{"compound": "amorphous SiO2 with 4.1 Si-CH3 groups/nm²", "system": "C atom (in a molecule with no bond to the surface; bonded to 3 F and C) of intact adsorbed CF3COOH, coverage 0.69 per nm²", "method": "PBEsol ΔSCF on r2SCAN+rVV10 geometries", "remark": "not checked against measurements; one small patch, and a learned potential made the glass", "C 1s binding energy shift relative to C bonded to 3 F and C in gas-phase CF3COOH [eV]": -1.39}